CeRh2P2 [P4/nmm], (100) surface, 4.1 Å film; MS2 (remark: doubtful: it includes the strain energy of another functional's geometry); surface energy γ 1.4 J/m^2
TaWN2 [Imm2, orthorhombic], (100) surface plane, thickness t = 8.8 Å; DFT-PBEsol (remark: doubtful: it includes the strain energy of another functional's geometry); surface energy γ 2.6 J/m^2
MnBi [P6_3/mmc, hexagonal], (10-10) surface plane, thickness t = 3.7 Å; DFT-PBEsol; surface energy γ 0.8 J/m^2
FeCoPd2 [Pmmm], (110) surface, 6.6 Å film; EAM (force field); surface energy γ 1.6 J/m^2
NbCrN [P4/nmm, tetragonal], (100) surface plane, thickness t = 6.0 Å; DFT-PBE (remark: doubtful); surface energy γ 3.0 J/m^2
TiSi [Cmmm, orthorhombic], (100) surface plane, thickness t = 14.5 Å; PET-MAD-S 1.6 (machine-learned potential); surface energy γ 1.7 J/m^2
GaAlAsSb [R3m], (11-20) surface, 6.3 Å film; PBEsol+D3(BJ) (remark: doubtful: it includes the strain energy of another functional's geometry); surface energy γ 0.9 J/m^2
NiAs-type CrTe, (11-20) surface plane, thickness t = 8.2 Å; PET-OMat-S (machine-learned potential); surface energy γ 0.4 J/m^2
LiAlH4 [P-43m], (110) surface, 5.7 Å film; PET-MAD-S 1.6 (machine-learned potential); surface energy γ 0.2 J/m^2
W2C [Pbcn], (001) surface, 10.4 Å film; r2SCAN+SOC (remark: doubtful: it includes the strain energy of another functional's geometry); surface energy γ 3.5 J/m^2
CoNiGeSi [P2_1, monoclinic], (100) surface plane, thickness t = 9.2 Å; DFT-PBEsol (remark: doubtful: it includes the strain energy of another functional's geometry); surface energy γ 1.5 J/m^2
MgZnO2 [C2/m], (010) surface, 6.0 Å film; vdW-DF-cx (remark: doubtful: it includes the strain energy of another functional's geometry); surface energy γ 2.3 J/m^2
Heusler ScCu2In [Fm-3m, cubic], (110) surface plane, thickness t = 6.8 Å; PET-OMat-S (machine-learned potential); surface energy γ 1.3 J/m^2
Ca2P [R-3m, rhombohedral], (11-20) surface plane, thickness t = 10.4 Å; PET-MAD-S 1.6 (machine-learned potential); surface energy γ 0.8 J/m^2
zincblende AlP, (110) surface plane, thickness t = 5.8 Å; DFT-PBE; surface energy γ 1.0 J/m^2
pyrite CoS2, (001) surface plane, thickness t = 5.4 Å; MACE-MPA-0 (machine-learned potential); surface energy γ 0.5 J/m^2
Pt3Au2Cu [C2/m], (100) surface, 4.3 Å film; PET-MAD-S 1.6 (machine-learned potential); surface energy γ 1.7 J/m^2
2H-GaSb, (10-10) surface plane, thickness t = 15.2 Å; DFT (LDA) (remark: doubtful: it includes the strain energy of another functional's geometry); surface energy γ 0.5 J/m^2
FeSb [P6_3/mmc, hexagonal], (11-20) surface plane, thickness t = 8.0 Å; PET-OMat-S (machine-learned potential); surface energy γ 1.1 J/m^2
L12 TiPd3 [Pm-3m], (111) surface, 4.5 Å film; DFT-PBE (remark: doubtful: it includes the strain energy of another functional's geometry); surface energy γ 1.6 J/m^2
Ga2AlB2P5 [R3m, rhombohedral], (11-20) surface plane, thickness t = 3.6 Å; DFT-PBE; surface energy γ 0.4 J/m^2
SrFePdGe2 [I-4m2, tetragonal], (100) surface plane, thickness t = 6.4 Å; DFT-PBEsol; surface energy γ 1.2 J/m^2
GaAlSb2 [R3m], (11-20) surface, 6.6 Å film; DFT (LDA) (remark: doubtful: it includes the strain energy of another functional's geometry); surface energy γ 0.7 J/m^2
layered hexagonal AlN [P6_3/mmc, hexagonal], (10-10) surface plane, thickness t = 11.5 Å; WC (remark: doubtful: it includes the strain energy of another functional's geometry); surface energy γ 2.0 J/m^2
Ge2BiSbTe5 [Cm, monoclinic], (010) surface plane, thickness t = 6.1 Å; SevenNet-l3i5 (machine-learned potential); surface energy γ 0.1 J/m^2
InSe [Pnnm, orthorhombic], (010) surface plane, thickness t = 16.6 Å; DFT-PBEsol; surface energy γ 0.6 J/m^2
Ca3Hg2 [P4/mbm], (100) surface, 12.6 Å film; PET-OMAD-S (machine-learned potential); surface energy γ 0.7 J/m^2
ordered Zr1.5Ti0.5N [Amm2, orthorhombic], (010) surface plane, thickness t = 3.8 Å; PET-OMat-S (machine-learned potential); surface energy γ 2.0 J/m^2
monoclinic Li2CO3, (001) surface plane, thickness t = 8.7 Å; DFT-r2SCAN (remark: doubtful: it includes the strain energy of another functional's geometry); surface energy γ 0.3 J/m^2
ordered Hf0.5Zr0.5O2 [I4_1/a, tetragonal], (110) surface plane, thickness t = 5.3 Å; MACE-MPA-0+D3(BJ) (machine-learned potential); surface energy γ 1.8 J/m^2
ordered Mg0.5Zn0.5S [R3m, rhombohedral], (11-20) surface plane, thickness t = 7.8 Å; DFT-PBEsol; surface energy γ 0.5 J/m^2
CaFe2PAs [I4mm, tetragonal], (100) surface plane, thickness t = 7.8 Å; DFT (LDA) (remark: doubtful: it includes the strain energy of another functional's geometry); surface energy γ 2.0 J/m^2